Q: What does hybrid DFT (HSE06) give for Ti6BSb2 in P-62m, hexagonal?
A: The density of states within about 0.4 eV of the Fermi energy is 0.313 states/eV per atom.

Task: estimate the DFT-PBEsol result for the Rh_Cr (q = 0) defect in CrRh2Co in I4/mmm, tetragonal (32-atom host supercell) (remark: doubtful).
Answer: density of states within about 0.4 eV of the Fermi energy 1.249 states/eV per atom, spin polarization ratio near the Fermi energy -21.67 %, net spin magnetization integrated over the cell 6.205 μ_B and highest spin magnetic moment among all atomic sites 1.425 μ_B

Q: What does r²SCAN+SOC give for Re substituting for V in A15 V3Sn in Pm-3n (1 in 24)?
A: The density of states within about 0.4 eV of the Fermi energy is 1.146 states/eV per atom.

Task: estimate the WC result for the O_i (q = 0) defect in La3Cu4P4 in Immm, orthorhombic (33-atom host supercell).
Answer: density of states within about 0.4 eV of the Fermi energy 0.337 states/eV per atom